Calculations on a thin film exposing the (100) face of TiNbO₄ (thickness ≈ 10 Å, indexed as {110} in the underlying tetragonal cell, Se substituted for the outermost O) with RPBE yield a net spin moment of 0.07 μB/atom. With PBE, we obtain for the (112̄0) surface plane of RhCu (P6̄m2) (thickness t = 4.0 Å) (remark: doubtful) a net spin moment of 0.00 μB/atom. With LDA, we obtain for the (11-20) surface of NaCrSe2 (R-3m) (7.3 Å film) a net spin moment of 0.75 μB/atom. With r2SCAN, we obtain for the (112̄0) surface plane of NiFe (R3̄m) (thickness t = 6.3 Å) a net spin moment of 1.88 μB/atom. Calculations on a two-dimensional (2D) nanosheet of CrIBr₂ with vdW-DF2 yield a net spin moment of 0.75 μB/atom. With PBEsol, we obtain for VO₂(R) a net spin moment of 0.33 μB/atom. Calculations on Nb₂WVO₈ (P2/m) with LDA yield a net spin moment of 0.12 μB/atom. With optB86b-vdW, we obtain for TiPS₃ (R3̄) (remark: doubtful) a net spin moment of 0.08 μB/atom. Calculations on MoPtS₃Se (Pm) with rVV10 yield a net spin moment of 0.01 μB/atom. With PBE, we obtain for the (111) surface plane of AgCo₃ (Pm3̄m) (thickness t = 6.4 Å) a net spin moment of 1.34 μB/atom. Calculations on the (001) surface of Co3Se4 (C2/m) (5.3 Å film) with PBEsol yield a net spin moment of 0.11 μB/atom. Calculations on a sheet of H2NiO2 (P-3m1) (3 layers) with rev-vdW-DF2 yield a net spin moment of 0.40 μB/atom.